DFT results

compound	system	functional	remark	solute segregation energy to the lowest-energy site from a substitutional site in bulk Mo (negative if bound) [eV]
Pt at the Σ19 (116)[1-10] symmetric tilt grain boundary in bcc Mo	one solute atom per 0.61 nm²	PBEsol	the same calculation in r2SCAN missed its lab check	-1.57